Computed values

Crystal, Space group, Functional, Result
Ag3Au3In, P63/m, r2SCAN, states at the Fermi level per eV per atom of its element (Ag 4d) 0.048; states at the Fermi level per eV per atom of its element (Au 5d) 0.072; states at the Fermi level per eV per atom of its element (In 5s) 0.12; states at the Fermi level per eV per atom of its element (In 5p) 0.45
Pt4Ca3Ge4, No. 71, r2SCAN, volume 20.3 Å³/atom
KBaVS4, P21/m, r2SCAN+rVV10, electron mass (along b) 1.1 m_e; electron mass (at 8° from the normal to the ab plane) 3.1 m_e; electron mass (at 8° from a) 4.1 m_e
BaSr3Pd, Pm-3m, r2SCAN, states at the Fermi level per eV per atom of its element (Ba 5d) 0.77; states at the Fermi level per eV per atom of its element (Sr 4d) 0.47; states at the Fermi level per eV per atom of its element (Pd 4d) 0.040
Rh2HgSe4, No. 227, r2SCAN, field gradient Vzz (Hg) 0.00 ×10²¹ V/m²; field gradient Vzz (Rh) -2.77 ×10²¹ V/m²; field gradient's asymmetry (Rh) 0.00; field gradient Vzz (Se) 7.20 ×10²¹ V/m²; field gradient's asymmetry (Se) 0.00
PtRh3Ca2As4, No. 115, r2SCAN, mean Bader basin volume (Ca) 13.5 Å³; mean Bader basin volume (Rh) 19.3 Å³; mean Bader basin volume (Pt) 22.1 Å³; mean Bader basin volume (As) 18.8 Å³
Cs2Sb3O13P3, No. 2, r2SCAN, formation energy -2.12 eV/atom
PtNi7As2, No. 139, r2SCAN, bulk modulus 186 GPa
Ti4Cr3SrO12, No. 204, r2SCAN+U, Neel temperature 24 K; mean field temperature 29 K; Curie Weiss temperature 14 K; magnon bandwidth 5.6 meV; fastest magnon speed 0.86 km/s
NaBaHgAs, F-43m, r2SCAN+rVV10, calculated least direct gap 1.27 eV; calculated band gap with spin-orbit coupling 0.91 eV
LaZrRh, P4/nmm, r2SCAN, permittivity at 633 nm (ε1) 1.6; permittivity at 633 nm (ε2) 17
RbH3Se2O6, No. 19, r2SCAN, gap slope with pressure -49.1 meV/GPa; calculated gap slope with log volume 0.91 eV; calculated least direct gap slope with log volume 0.83 eV; hydrostatic bulk modulus 18.5 GPa